Simulation summary

[DFT-HSE06] Cr3B7O13Br (F-43c): calculated least direct gap = 4.37 eV
[DFT-HSE06] BaFeRhO₆ (P312): sizes of the largest moments within atomic spheres (Fe) = 2.70 μB, sizes of the largest moments within atomic spheres (Rh) = 0.94 μB, sizes of the largest moments within atomic spheres (O) = 0.11 μB
[DFT-r2SCAN] Rb₃IrF₇ (Cm): hole mass (at 10° from [10−1]) = 30 m_e, hole mass (along b) = 32 m_e, hole mass (at 7° from [101]) = 43 m_e
[r2SCAN+rVV10] RbPtUTe₃ (Cmcm): mean Bader charge (Rb) = 0.79 e, mean Bader charge (Pt) = -0.68 e, mean Bader charge (U) = 1.71 e, mean Bader charge (Te) = -0.61 e
[r2SCAN+rVV10] BiAl2Se4 (P4/nnc): mean Bader charge (Bi) = 0.86 e, mean Bader charge (Al) = 2.22 e, mean Bader charge (Se) = -1.33 e
[r2SCAN+rVV10] C14H12O8S4 (P-1): mean Bader charge (C) = 0.52 e, mean Bader charge (H) = 0.08 e, mean Bader charge (O) = -1.18 e, mean Bader charge (S) = 0.31 e
[DFT-r2SCAN] Li₂ZnSiSe₄ (Pc): energy above hull = 0.0 meV/atom, cohesive energy = 3.42 eV/atom, density = 3.85 g/cm³
[DFT-HSE06] Cs₂AlP₃O₁₀ (P2₁/c): calculated band gap = 6.5 eV
[r2SCAN+rVV10] C₁₅H₁₈ClNO (P1̄): electron mass (at 7° from a) = 2.7 m_e, electron mass (at 3° from c) = 3.9 m_e, electron mass (at 2° from the normal to the ac plane) = 40 m_e
[r2SCAN+rVV10] PdC6N2H18Cl2 (C2/m): hole mass (along b) = 8.2 m_e, hole mass (at 3° from the normal to the bc plane) = 39 m_e
[DFT-r2SCAN] Sc3CoIr2 (Cmmm): sizes of spin moments (with spin-orbit coupling, Sc) = 0.16 μB, sizes of spin moments (with spin-orbit coupling, Co) = 1.28 μB, net spin moment (with spin-orbit coupling) = 0.22 μB per formula unit
[DFT-r2SCAN] Sr₃YTi₂O₉ (P3̄m1): resistivity times mean free path along worst axis = 82.1 ×10⁻¹⁶ Ω m², spin polarisation of current = -100 %
[r2SCAN shifted to the HSE06 gap] KPH₄ (Cmcm): refractive index at long wavelengths = 1.68, electronic permittivity = 2.82, refractive index at 589 nm = 1.74, birefringence at long wavelengths = 0.034, birefringence at 589 nm = 0.057, Abbe number = 16
[DFT-r2SCAN] CeAgGe (P63mc): hole mass (in the ab plane) = 0.75 m_e, hole mass (along c) = 1.2 m_e
[r2SCAN+rVV10] C10H15ClN4O2S (P-1): elastic constant (C44) = 3.9 GPa, elastic constant (C55) = 4.0 GPa, elastic constant (C66) = 4.2 GPa, elastic constant (C14) = 0.6 GPa, elastic constant (C15) = -0.5 GPa, elastic constant (C16) = 0.5 GPa
[DFT-r2SCAN] Sr₅Pt₂ (C2/c): nearest neighbours (Sr–Pt) = 3.03 Å